Computed values

At the HSE06+D3 level, trigonal MgI₂O₆ (P3) shows a V/N of 13.8 Å^3/atom.
According to r2SCAN+rVV10 fit to orders, CdCl2-type CoCl₂ (transition: Néel) has a Weiss temperature θ from a fit to spin-configuration energies of 51 K, a magnon bandwidth W from a fit to the energies of magnetic configurations of 18 meV and a magnon velocity from energy mapping of 1.0 km s⁻¹. In the lab, it shows a Curie-Weiss temperature of 38 K.
At the r²SCAN level, tetragonal Mn₄UP₂ (P4₂/mnm) shows a total magnetic moment per atom of 0.00 μ_B/atom.
According to r²SCAN, Ti2Mo (I4/mmm) has an enthalpy of formation of -0.04 eV atom⁻¹.
According to rev-vdW-DF2, orthorhombic CdTlO₂Cl (Pmmn) has a total magnetic moment per atom of 0.00 μ_B/atom.
At the r2SCAN+rVV10 level, Sm2ZnBi4 (P-4m2) shows a V/N of 28.7 Å^3/atom.
At the HSE level, tetragonal MnKP (P4/nmm) shows a calculated minimum direct energy gap of 2.13 eV.
At the r2SCAN+rVV10 level, orthorhombic Ba₃K₂Se₃S₃ (Pmm2) shows an enthalpy of formation of -1.71 eV atom⁻¹.
At the HSE level, orthorhombic Y₂LiNaTe₄ (Imma) shows a calculated VBM–CBM gap of 1.73 eV.
At the r2SCAN+U, quasi-harmonic to first order level, cubic AlFeAc₂O₆ (Fm-3m) shows a directionally averaged coefficient of linear thermal expansion α_L at room temperature from r2SCAN+U of 11.1 ppm/K, a r2SCAN+U mean CLTE, 300 K to 1000 K of 12.4 ppm/K, a mean Grüneisen coefficient at room temperature using Hubbard-corrected r2SCAN of 2.30 and a r2SCAN+U thermal pressure coefficient at room temperature of 6.25 MPa/K.
At the r2SCAN+rVV10 level, trigonal HfLi₂F₆ (P-31m) shows a modulus of rigidity (G) of 45 GPa and a Young's modulus of 112 GPa.
At the optB86b-vdW level, orthorhombic PdNa₄S₃ (Immm) shows a V/N of 20.3 Å^3/atom.
According to PET-MAD, orthorhombic NiKCsAs₂ (Cmcm) (temperature: 800) has a mean α_L (300–800 K) from uMLIP molecular dynamics of 29.7 ppm/K and a thermal expansion anisotropy (max − min over the cell axes) from 300 K to 800 K in MD with a universal interatomic potential of 8.4 ppm/K.
According to GGA-PBE, ErNi4Cd (F-43m) has a mass per unit volume of 9.93 g cm⁻³, a decomposition energy ΔE_d (compound minus competing phases) of -54 meV/atom and a DOS(E_F) of 0.74 per eV per atom.
According to GGA-PBE, tetragonal TiB₄F₃ (P4/mmm) has a largest local moment of 1.01 μB, a volume magnetization μ_0M of 0.17 T, an abs(P(E_F)) of 50 % and a FM stabilisation energy against the most favourable competing order of 0.0 meV per magnetic atom.
According to r2SCAN+rVV10, Cs2PbPdCl6 (I4/mmm) (no spin) has a mass per unit volume of 4.42 g cm⁻³, an E_coh per atom of 3.28 eV atom⁻¹ and a DOS(E_F) of 0.179 per eV per atom.
At the r2SCAN+U level, triclinic VFe₂SbO₆ (P1) shows a largest local moment of 3.41 μB and a volume magnetization μ_0M of 0.63 T.
At the GGA-PBE level, orthorhombic InLiK₂Sb₂ (Ibam) shows a V/N of 32.8 Å^3/atom.
According to r2SCAN+rVV10, CrBr2F2 (Cmmm) has a mass per unit volume of 4.25 g cm⁻³, a decomposition energy ΔE_d (compound minus competing phases) of 116 meV/atom and an E_coh per atom of 3.54 eV atom⁻¹.
At the r²SCAN level, orthorhombic AuSc₂ (Pnma) shows an enthalpy of formation of -0.71 eV atom⁻¹.
At the GGA-PBEsol level, tetragonal Sc₅As₃P (P4/nmm) shows a PBEsol (∂P/∂T)_V at room temperature of 2.80 MPa/K.
According to r²SCAN, MnFeCo3 (C2/m) has a total magnetic moment per atom of 2.35 μ_B/atom.
At the r²SCAN level, tetragonal PdBaSi₂ (P4/nmm) shows a total magnetic moment per atom of 0.00 μ_B/atom.
At the r2SCAN+D4 level, triclinic C₂N₂SCl₄ (P-1) shows an enthalpy of formation of 0.01 eV atom⁻¹.